First-principles data

Calculations on Cr$_{3}$GaC$_{2}$ (P6$_{3}$/mmc, no. 194) (under uniaxial strain of +0.5% in the [11$\bar{2}$0] direction) with HSE yield an electronic density of states near the Fermi level (within about 0.4 eV) of 0.279 states/eV per atom, a spin polarization around the Fermi energy of 25.09 % and a max. atomic spin moment m$_{s}$ of 2.186 μ_B.
Calculations on Ni$_{2}$GaSnAl (Cm, no. 8) with optB88-vdW yield an electronic density of states near the Fermi level (within about 0.4 eV) of 0.265 states/eV per atom.
With LDA, we obtain for CuMn$_{2}$O$_{4}$ (Fd$\bar{3}$m, no. 227) (parallel magnetic moments) an electronic density of states near the Fermi level (within about 0.4 eV) of 0.386 states/eV per atom, a spin polarization around the Fermi energy of -90.79 % and a max. atomic spin moment m$_{s}$ of 2.277 μ_B.
With OFR2, we obtain for Pd$_{4}$In$_{3}$Sn$_{3}$ (Pm, no. 6) an electronic density of states near the Fermi level (within about 0.4 eV) of 0.373 states/eV per atom.